| Crystal | Method | Energy relative to the starting structure [eV] |
|---|---|---|
| Si: the Si(001) surface with 1 B, 1 P and 1 H added, and 1 Si removed, structure 635e57 | PBEsol | 0.05 |
| HfO2: polar orthorhombic HfO2 with 1 N added and 3 O removed, in charge state −1, structure e82ba4 | PBEsol | -0.75 |